Simulation summary

the reaction N2H4* → NH2NH* + H* on Mo(110) precovered with 1.7 C6H6 per nm², 1.75 nm² cell by RPBE//rev-vdW-DF2 (remark: the clean surface's cell may differ in width) => transition-state energy relative to that on the clean surface, both referenced to the gas phase 0.40 eV